Calculated properties

| compound | space group | method | volume [Å³ per atom] |
|---|---|---|---|
| FeLiBr₂I₂ | C2 | r2SCAN meta-GGA | 36.2 |